zinc-blende GaAs, vanadium incorporated on the gallium sublattice, charge -1, spin 3/2, about C3v symmetry, nucleus: As with 3 Ga at 2.42 Å and 1 V at 2.50 Å, 2.5 Å from the atom with the most spin by HSE06 → CQ(⁷⁵As) -120 MHz, asymmetry parameter of the electric-field-gradient (EFG) tensor 0.00, spin-up minus spin-down electron count in the atom's Voronoi cell -0.008 electrons, s-projected spin magnetization within the atom's PAW sphere -0.004 electrons, PAW-sphere p spin population of the atom -0.030 electrons, integrated d spin density inside the atomic PAW sphere 0.005 electrons